{"formula": "hydroxyl-covered wurtzite-type ZnO(0001) bearing 5.6 bridge-bonded OH groups per square nanometer", "case": "surface Zn atom (bonded to 4 O; 1.3 Å below the adsorbate-free surface's top heavy atom) beside the adsorbed product of the step OH* + N2H4 → NHNH2* + H2O, adsorbate coverage of 0.92 per nm²", "xc": "r2SCAN+rVV10", "remark": "the slab has an unscreened polarization field; the product may have lower forms", "shortest Zn–O bond [Å]": 1.96, "Zn-O bond length (max) [Å]": 2.10}
{"formula": "Sb-substituted cubic SrTiO₃ (Pm-3m) ([Sb] = 2.1×10²¹ cm⁻³, 12.5% of Ti sites)", "case": "neutral dopants in a periodic supercell, undoped r2SCAN lattice parameters, without SOC", "xc": "LAK on r2SCAN geometries", "remark": "not checked against measurements; forms that distort the whole host were lower", "doping-induced shift of the lowest level of the split conduction band edge [eV]": 0.189, "spectral weight of the lowest sublevel of the split CBM [%]": 73, "change in energy on doping of the second-lowest level arising from the conduction band edge splitting [eV]": 0.522, "spectral weight of the second-lowest level of the split conduction band edge [%]": 19}